[SevenNet-l3i5 (machine-learned potential)] InB₄N₅ in I4̄, tetragonal (remark: without LO-TO splitting): highest phonon wavenumber at q = 0 (without LO–TO splitting) = 942 1/cm
[GW (G0W0 from r²SCAN)] C₁₂H₁₄Cl₂N₂O₈ in P1̄, triclinic, at p = 1.5 GPa: theoretical smallest direct gap = 6.163 eV